Calculated properties

MgZn7O8 (Cm), neutral Zn vacancy (site 1 of 7), 32-atom cell by PBEsol (remark: doubtful: the moment doesn't fit the electron count, so bands are partly filled on this k-mesh) => net spin moment of the cell 1.711 μB, largest spin moment on one atom 0.323 μB